Task: estimate the DFT-PBEsol result for the (010) surface plane of Hg3ZnSe2Te2 [No. 8] (film thickness 4.4 Å).
Answer: E_surf 0.2 J/m²

Q: What does DFT-PBEsol give for the (110) surface plane of zinc-blende GaBi [No. 216] (film thickness 9.0 Å)?
A: The E_surf is 0.4 J/m².

Q: What does MACE-MPA-0 (machine-learned potential) give for the (10-10) surface plane of wurtzite MgTe (film thickness 16.0 Å)?
A: The E_surf is 0.3 J/m².

Task: estimate the CHGNet 0.3.0 (machine-learned potential) result for the (100) surface plane of TiRuO4 [No. 65] (film thickness 9.7 Å).
Answer: E_surf 0.6 J/m²

Task: estimate the PET-OMat-S (machine-learned potential) result for the (100) surface plane of marcasite-type RuSb2 (film thickness 15.0 Å).
Answer: E_surf 1.6 J/m²

Q: What does DFT-PBEsol give for the (010) surface plane of BeCd4Se2Te3 [No. 8] (film thickness 6.5 Å)?
A: The E_surf is 0.3 J/m².

Task: estimate the EAM (force field) result for the (10-10) surface plane of NiAg [No. 166] (film thickness 3.9 Å).
Answer: E_surf 1.3 J/m²

Task: estimate the DFT-r2SCAN result for the (110) surface of ZrGeSi [F222] (4.4 Å film) (remark: doubtful: it includes the strain energy of another functional's geometry).
Answer: E_surf 1.5 J/m²

Q: What does PET-MAD-S 1.6 (machine-learned potential) give for the (010) surface plane of PtCu3 [No. 12] (film thickness 4.1 Å)?
A: The E_surf is 2.0 J/m².

Task: estimate the DFT-PBE result for the (010) surface plane of C54 TiSi2 (film thickness 6.1 Å) (remark: doubtful: it includes the strain energy of another functional's geometry).
Answer: E_surf 1.9 J/m²

Q: What does MACE-MPA-0+D3(BJ) (machine-learned potential) give for the (100) surface plane of melilite-type La2Si3N4O3 (film thickness 11.7 Å)?
A: The E_surf is 2.4 J/m².

Task: estimate the DFT-PBEsol result for the (10-10) surface plane of ω-Ti (film thickness 18.5 Å) (remark: doubtful: it includes the strain energy of another functional's geometry).
Answer: E_surf 2.6 J/m²
When Ti (phase not stated) is measured, the mean surface energy is 1.69 J/m² (solid-vapor, at the melting point).

Task: estimate the r2SCAN+D3(BJ) result for the (001) surface plane of In3GaBi4 [No. 121] (film thickness 4.9 Å) (remark: doubtful: it includes the strain energy of another functional's geometry).
Answer: E_surf 0.3 J/m²

Task: estimate the DFT-PBE result for the (110) surface plane of TaCoSb [No. 216] (film thickness 6.3 Å).
Answer: E_surf 1.1 J/m²

Task: estimate the WC result for the (110) surface of TaC [F-43m] (10.2 Å film) (remark: doubtful: it includes the strain energy of another functional's geometry).
Answer: E_surf 2.6 J/m²
When TaC (phase not stated) is measured, the mean surface energy is 1.29 J/m² (1373 K).

Q: What does DFT-r2SCAN give for the (001) surface plane of Ni2GeSi [No. 11] (film thickness 17.0 Å)?
A: The E_surf is 1.5 J/m².

Q: What does DFT-r2SCAN give for the (010) surface plane of W2GeSi3 [No. 38] (film thickness 4.6 Å)?
A: The E_surf is 2.2 J/m².

Q: What does MACE-MPA-0 (machine-learned potential) give for the (110) surface plane of anatase TiO2 (film thickness 6.7 Å)?
A: The E_surf is 1.2 J/m².
Experimentally, TiO2 (anatase, I41/amd) has a mean surface energy of 0.74 J/m² (anhydrous surface).

Task: estimate the DFT (LDA) result for the (001) surface plane of MoPt2-type VNi2 (film thickness 11.1 Å).
Answer: E_surf 3.3 J/m²

Task: estimate the DFT-PBEsol result for the (010) surface plane of Ga3P2As [No. 8] (film thickness 17.5 Å).
Answer: E_surf 0.8 J/m²

Task: estimate the PET-OMat-S (machine-learned potential) result for the (010) surface of NaAlO2 [Pna21] (7.1 Å film).
Answer: E_surf 1.4 J/m²

Task: estimate the DFT-r2SCAN result for the (11-20) surface plane of hexagonal MoP (film thickness 4.8 Å).
Answer: E_surf 2.3 J/m²

Q: What does SevenNet-0 (machine-learned potential) give for the (001) surface plane of laurite (RuS2) (film thickness 11.2 Å)?
A: The E_surf is 0.5 J/m².

Task: estimate the DFT-PBE result for the (11-20) surface plane of GaAlNP [No. 156] (film thickness 5.3 Å) (remark: doubtful: it includes the strain energy of another functional's geometry).
Answer: E_surf 0.6 J/m²